First-principles data

ordered SrAs₂.₅P₀.₅ (#8) | WC (remark: doubtful: it includes the strain energy of another functional's geometry) | enthalpy of mixing ΔH_mix from the C2/m end members SrP₃ and SrAs₃: 8.804 meV/atom